DFT results

* AuZnAl [Fddd]: DFT-r2SCAN rigidity modulus 17.6 GPa, Young's modulus 50.1 GPa, Poisson ratio 0.42, calculated density 8.83 g/cm^3, B 105 GPa, universal elastic anisotropy (A<sub>U</sub>) 0.59
* C<sub>5</sub>H<sub>6</sub>ClN<sub>3</sub> [P2<sub>1</sub>/c]: r2SCAN+rVV10 shifted to the HSE06 gap long-wavelength refractive index 1.77, ε<sub>∞</sub> 3.12, 589 nm refractive index 1.81, zero-frequency electronic birefringence Δn(0) 0.409, birefringence value (Δn) at λ = 589 nm 0.455, Abbe number V<sub>d</sub> 24